transition-state theory on RPBE//r²SCAN+rVV10 predicts that the reaction O-SnMe(NMe2)2* + O3 → O-Sn(NMe2)2(OOOMe)* (oxidant's insertion; following O-H* + SnMe(NMe2)3 → O-SnMe(NMe2)2* + HNMe2; the grafted Sn is bonded to one O of the surface) on α-cristobalite SiO₂(101) terminated by 4.9 non-geminal single silanol groups per nm² (1.63 nm² surface cell) (remark: not checked against measurements; a spin crossing wasn't calculated; a structure isn't fully relaxed; its electronic state is in doubt; one determinant describes ozone poorly) has a log10 of the rate of crossing the barrier in s⁻¹ (from the gas at 1 Torr, per free site, 100 °C) of -9.4, a log10 of the rate of crossing the barrier in s⁻¹ (from the gas at 1 Torr, per free site, 200 °C) of -7.1, a log10 of the rate of crossing the barrier in s⁻¹ (from the gas at 1 Torr, per free site, 300 °C) of -5.6 and a log10 of the rate of crossing the barrier in s⁻¹ (from the gas at 1 Torr, per free site, 400 °C) of -4.4.